[HSE06] ordinary Si-Si bond with one extra N, near the interface of Si4O5N2 with Si(001), in the amorphous Si4O5N2, 0.1 Å away from interface 2 (remark: one site in one model; the defect moves or rebonds away from this site): total spin magnetisation in charge state -1 = 0.00 μ_B, shortest bond length of the N atom, to Si, charge state -1 = 1.719 angstrom, Q(N) from IAO analysis, charge state -1 = -1.08 e